We ran PBE0 on O incorporated on the N sublattice (O_{N}) in 2H-AlN and found that its metastable (+/0) defect level above the top of the valence band is 5.69 eV and its metastable (0/-) defect level above the top of the valence band is 5.35 eV.
When a self-trapped hole in RbTiO(PO4) [Pna21] is calculated with DFT-r2SCAN, the stabilisation energy of the self-trapped state is 0.91 eV, the level energy relative to the VBM (E − E_VBM) is 2.39 eV and the distortion energy E_dist is 1.48 eV.
When a (011)-oriented surface of C4H8K2N4NiO10 [P2_1/c, #14] (terminated by 2 H, with H beneath) is calculated with r2SCAN+U+rVV10, the ESS − EV (filled surface states) is 0.47 eV, the E_CBM − ESS (lowest unoccupied surface state) is 0.16 eV and the scalar surface stress ½ Tr f (positive if tensile) is 0.1 N/m.
When Al on Si's site next to interstitial H in 4H-SiC [P63mc] is calculated with DFT-HSE06 (remark: shallow levels aren't counted), the highest stable charge state q_max is 0 e and the most negative stable charge state is -2 e.
We ran DFT-r2SCAN on a (10-10)-oriented surface of BaPt3Au2 [P6/mmm, #191] (terminated by a half-occupied layer of BaPt, with Au beneath) and found that its vacuum work function is 2.8 eV.
When a (011)-oriented surface of Ba2TaO3N [Cmcm, #63] (Ba2TaO3N-terminated, with Ba2TaO3N beneath) is calculated with DFT-r2SCAN, the surface energy is 1.1 J/m^2.
When the (100) surface of Sc5As2Se [Pnma] (ending in half a plane of Sc over Se) is calculated with DFT-r2SCAN, the vacuum work function is 3.5 eV.
We ran r2SCAN with HSE06 band edges on a vacancy on the Br sublattice (V_{Br}) in Bi4NbO8Br [Pbcn, #60] (under the most favorable growth conditions for the defect) (remark: By its imaginary polar vibration the perfect crystal would distort at 0 K, and these numbers are for the undistorted form) and found that its formation energy with the Fermi level at midgap is -0.31 eV.